{"formula": "chalcopyrite InCuTe2", "case": "Cd substitutional on In, 1-in-8 replacement", "xc": "DFT-HSE06", "remark": "doubtful: it includes the strain energy of another functional's geometry", "ΔE_sub [eV]": 0.56}
{"formula": "alpha-HGaO2", "sg": "Pnma", "case": "(010)-oriented surface, 5.9 Å thin film", "xc": "r2SCAN+D3(BJ)", "remark": "doubtful: it includes the strain energy of another functional's geometry", "surface energy [J m-2]": 1.37}
{"formula": "SrCa5Se6", "sg": "C2/m", "case": "As substituting for Se (site 1 of 2), 1 in 18", "xc": "DFT-r2SCAN", "a [Å]": 7.379, "lattice parameter b [Å]": 12.75, "c-axis length [Å]": 7.309, "mean distance between the dopant and its 6 nearest neighbours [Å]": 3.024, "volume change per atom [%]": 0.285}
{"formula": "GaIn2N3", "sg": "P-3m1", "case": "(10-10)-oriented surface, 5.5 Å thin film", "xc": "vdW-DF", "work function Φ [eV]": 4.96}
{"formula": "Al5Mo", "sg": "R-3c", "case": "Zn substitutional on Mo, 1-in-8 replacement", "xc": "AM05", "remark": "doubtful: it includes the strain energy of another functional's geometry", "ΔE_sub [eV]": 2.71}
{"formula": "AlGaNSb", "sg": "Cc", "xc": "MACE-MPA-0 (machine-learned potential)", "remark": "without LO-TO splitting", "highest Γ-point phonon frequency [cm-1]": 504}
{"formula": "CaSrSe3S", "sg": "Aem2", "xc": "DFT-HSE06", "mixing energy relative to SrCaSe4 and SrCaS4 in the P4/nbm structure [meV per atom]": 13.67}
{"formula": "IrCo7Si8", "sg": "R3", "case": "Fe substituting for Co (site 3 of 3), 1 in 14", "xc": "BEEF-vdW", "remark": "doubtful: it includes the strain energy of another functional's geometry", "ΔE_sub [eV]": 0.31}